First-principles data

formula  symmetry  system  functional  remark  calculated E_g [eV]
K₂AgBi intermetallic  Cmcm  +1.5% [100] uniaxial strain, lateral dimensions fixed  GLLB-SC  -  2.0
Sr₂TiPbO₆ (strontium titanium lead oxide)  P4/mmm  -  TPSS  -  0.5
monoclinic caustic soda  -  -  GW (G0W0@PBE)  -  5.9
Li3Ga  Fm-3m  -1% uniaxial strain along [111]  DFT-PBE  -  0.0
ordered Ge₁.₅Si₁.₅N₄  Imm2  biaxially strained by -2.25% in the (001) plane  r2SCAN+rVV10  -  2.6
Pt₉Al₂Ge (platinum aluminum germanide)  P3̄m1  -  DFT (r2SCAN)  -  0.0
Sn3Sb4  P63/m  at 1.5 GPa  PBE+D3  -  0.0
SnGeSi  P3m1  uniaxially strained by +1.2% along [0001]  revPBE  -  0.0
KCo2In9  P6/mmm  -  DFT-PBEsol  -  0.0
Sr₃ReH₇ (strontium rhenium hydride)  P6₃/mmc  uniaxially strained by +3% along [0001]  HSE06@PBE  -  1.6
Sb₃GaSe₄Te₂  -  two-dimensional crystal, both in-plane lattice constants changed by +0.5%  DFT-PBE  doubtful: the k-points may have missed a band edge, or a crossing of bands  0.5
Pb₃ZrTi₂O₉ (lead zirconium titanium oxide)  P4/mmm  -  hybrid DFT (HSE06)  doubtful: the step to a band edge, which was taken from another method's bands, may not hold here  3.0